Simulation summary

Crystal  Case  Theory  Remark  Result
amorphous phase of In-Ga-Zn-O with 1:2:1 cation stoichiometry  Zn atom (bonded to 4 O; 2.75 Å from the defect) at an O vacancy (charge 0; the missing O was bonded to 3 Ga; nearest metals Ga at 1.6 Å, Ga at 1.8 Å, Ga at 2.4 Å, Zn at 2.7 Å and Ga at 3.5 Å)  r2SCAN meta-GGA  not checked against measurements; a learned potential made the glass; with the core hole its sign may differ  initial-state Zn 1s binding-energy shift (relative to its element's mean in the defect-free film) 0.36 eV; initial-state Zn 1s binding-energy shift (relative to the same atom without the defect) 0.44 eV
bare W(110)  reaction Mo(cht)(CO)3 → Mo(cht)(CO)2* + CO* (Mo(cht)(CO)3 = tricarbonyl(cycloheptatriene)molybdenum) at a full inhibitor layer of bis(dimethylamino)dimethylsilane (bound by SiMe2(NMe2)2 → SiC4H12N* + C2H6N*; 1.3 per nm²), 1.48 nm² cell  rev-vdW-DF2//r2SCAN+rVV10  not checked against measurements; from a constrained structure, not a true saddle; the inhibitors move aside, over an unknown barrier; the top may be a constrained point on the way into the layer  transition-state energy (relative to the separated reactants) 1.42 eV; shift of the transition-state energy by the inhibitor (inhibited less uninhibited surface, each at its best site) 6.64 eV